Computed values

Calculations on the reaction N-H* + Ti(NMe2)4 → N-Ti(NMe2)3* + HNMe2 (Ti(NMe2)4 = tetrakis(dimethylamido)titanium) at a full inhibitor layer of acetylacetone (enol) (bound by Hacac + NH2* → C5H7O2* + NH3; 3.4 per nm²), less one molecule per cell, on amorphous Si3N4 with 4.3 NH2 and 4.3 NH per nm² (1.16 nm² cell) with HSE06-D3(BJ)//r²SCAN+rVV10 (remark: not checked against measurements; a higher saddle may lie on the way; from a constrained structure, not a true saddle; its edge-sharing tetrahedra may be unusually reactive; one patch of a glass that a learned potential made; the slab has a lower form) yield a saddle-point energy relative to the isolated reactants of 2.25 eV, a barrier height measured from the adsorbed state of 2.73 eV and a transition-state destabilization by the inhibitor (positive if raised), inhibited minus uninhibited surface at their respective best sites of 2.73 eV. Calculations on Y3Ni6Ga2 (space group No. 229) (r2SCAN-relaxed structure) with LAK yield a ρ₀ × λ, isotropic constant electron mean free path of 26.4 ×10⁻¹⁶ Ω m². With PBE0-D3(BJ)//ωB97X-D3(BJ), we obtain for the gas-phase dissociative electron attachment e⁻ + ZrF4(CO) → ZrF3(CO)⁻ + F (remark: not checked against measurements) a minimum energy thermochemically required for the reaction at 0 K of 4.40 eV. With harmonic transition-state theory on RPBE//rev-vdW-DF2, we obtain for the reaction NiCp(NO)* → Ni(NO)* + (Cp)* on Ni-terminated δ-Ni2Si(100) (axes b < a < c) a log10 of the rate constant of the forward reaction in s⁻¹ at 200 °C of 2.5, a log10 of the rate constant of the forward reaction in s⁻¹ at 300 °C of 4.4, a log10 of the rate constant of the forward reaction in s⁻¹ at 400 °C of 5.7, a base-10 logarithm of the per-site reverse rate constant in s⁻¹ at 300 °C and unit coverages of 3.2 and a log10 of the reactive uptake coefficient per gas-surface collision at T = 300 °C of -1.6. Calculations on the gas-phase ion-pair formation e⁻ + SiClI2 → SiClI⁺ + I⁻ + e⁻ with r²SCAN-D4//ωB97X-D3(BJ) (remark: not checked against measurements) yield a minimum energy thermochemically required for the reaction at 0 K of 7.60 eV. Calculations on bis(2,4-dimethylpentadienyl)ruthenium adsorbed on dimerized Si(100)-(2×1) surface saturated with one H atom per dimer atom (1.18 nm² surface unit cell) with ωB97M-V//r²SCAN+rVV10 (remark: not checked against measurements; crowded by its periodic images) yield an adsorption energy of the intact molecule, negative when bound of -0.72 eV. With DFT (r2SCAN), we obtain for an O atom (bonded to 1 In, 1 Ga and 1 Zn; 2.86 Å from the defect) at an O vacancy (charge 0; the missing O was bonded to 3 Ga; nearest metals Ga at 1.6 Å, Ga at 1.8 Å, Ga at 2.4 Å, Zn at 2.7 Å and Ga at 3.5 Å) in amorphous In-Ga-Zn oxide (In:Ga:Zn = 1:2:1) (remark: not checked against measurements; a learned potential made the glass; with the core hole its sign may differ) an initial-state chemical shift of the O 1s binding energy from its mean in the defect-free film of -0.60 eV and a change in the atom's initial-state O 1s binding energy on introducing the defect of 0.11 eV. Calculations on F_O in α-quartz silicon(IV) oxide (most stable geometry for each charge state) with DD-r²SCAN (remark: not checked against measurements) yield a relaxation volume ΔV_rel of the -1 charge state, Fermi energy at the valence band edge of -0.3 Å³, a relaxation volume in charge state -1 with the Fermi level at the conduction band minimum of -20.9 Å³, a biaxial strain coefficient of the formation energy ((001) plane, tensile strain positive) in charge state -1, Fermi energy at the valence-band maximum of -12 meV/%, a lowest slope of formation energy vs. tensile strain among defect orientations, uniaxial stress along [100], charge -1, Fermi level at the valence band maximum of -18 meV/% and an upper limit over orientations of the formation energy vs. tensile strain slope, uniaxial stress along [100], charge -1, Fermi energy at the valence band edge of 8 meV/%. Calculations on the reaction 1/2 [RhCl(PF3)2]2(g) → Rh(s) + 2 PF3(g) + Cl(g) with ωB97M-V with measured sublimation enthalpies (remark: this method missed its lab check) yield a ΔH_rxn(298 K) of 2.84 eV. Calculations on the B_Si-v_Si associate in zinc-blende SiGe (an ordered alloy, charge 0, spin 1/2, about Cs symmetry, nucleus: Ge with 3 Si at 2.41 to 2.46 Å, 3.7 Å from the atom with the most spin, mean of 2 alike) with PBEsol on HSE06 geometries yield a N↑ − N↓ in the atom's Voronoi cell of 0.056 electrons. Calculations on an O atom (of a hydroxyl; neighbours Ga at 1.84 Å (which has 4 O), Zn at 2.00 Å (5 O); H at 1.001 Å; 1.0 Å from the defect) at interstitial H (charge -1; as a hydroxyl; nearest metals Ga at 2.2 Å, In at 2.5 Å, Zn at 2.6 Å, Ga at 2.7 Å and Ga at 2.8 Å) in a-InGaZnO4 model prepared by cooling at 3 K/ps with HSE06 ΔSCF on r²SCAN geometries (remark: a learned potential made the glass; it may ionize in a larger cell; metals trap two of the electrons, and in HSE06 such forms are almost never as stable as charge +1; includes a lasting rearrangement of the glass; without the cell's charged background, about 0.2 eV higher per unit of positive charge) yield an O 1s core-level binding energy shift relative to the O average in the defect-free film of 1.16 eV. Calculations on the reaction SiHCl3* → SiCl3* + H* on Si-terminated tetragonal WSi2(112) with RPBE//rev-vdW-DF2 (remark: the reactant is unbound in this method, so this means little) yield a reaction barrier measured from the adsorbed reactant of 0.64 eV. With ωB97X-D3(BJ), we obtain for the gas-phase oxidative addition CuCl + HI → CuHClI (remark: a species has a lower, rearranged form; a species is a high-lying triplet, not what would really form) a separation in the product of the iodine and hydrogen atoms whose bond was cleaved of 3.27 Å, a residual I···H Mayer bond order in the product after cleavage of that bond of 0.04, a Cu-I distance in the product (new bond) of 2.53 Å, a Cu–I Mayer bond order in the product (new bond) of 0.65, a Cu-H distance in the product (new bond) of 1.49 Å and a Cu–H Mayer bond order in the product (new bond) of 0.87. Calculations on the Rb + Cs system (two neutral atoms in free space) (lowest electronic state found, relative to the separated-atom limit) with scalar-relativistic CCSD(T) (remark: not checked against measurements) yield an interatomic potential energy U(r) at r = 0.4 Å of 5491.1 eV, an interatomic potential energy U(r) at r = 0.45 Å of 3915.3 eV, an interatomic potential energy U(r) at r = 0.5 Å of 2902.5 eV, an interatomic potential energy U(r) at r = 0.6 Å of 1699.6 eV, an interatomic potential energy U(r) at r = 0.7 Å of 1018.2 eV and an interatomic potential energy U(r) at r = 0.8 Å of 624.0 eV. With PBE0-D3(BJ)//ωB97X-D3(BJ), we obtain for gaseous SiMe3(OEt) (name: ethoxytrimethylsilane) (remark: not checked against measurements) a first vertical ionization energy of 9.36 eV and an adiabatic IE of 8.95 eV. With rev-vdW-DF2, we obtain for the reaction (CH3)3CNH* → (CH3)3CN* + H* on Al-terminated Al3Ta(110) (remark: not checked against measurements) a ΔEr (each adsorbed species calculated separately) of 0.34 eV.